a mean-field microkinetic model on rev-vdW-DF2 (worse than guessing on published processes) gives AB-type thermal ALD of Ir on the Ir(111) surface (A = Ir(hfac)(CO)2, B = O2) (doses: 10 Pa for 2 s then 100 Pa for 10 s, with 5 s purges, hfac: hexafluoroacetylacetonate) (remark: this model missed its lab check; the model has no sink for the precursor's carbon, so any that stays limits growth; no growth of Ir, with solid IrO2 favoured; that may be false, as this functional puts deposition too far uphill) a net GPC (Ir, 200 °C) of 0.00 atoms/nm².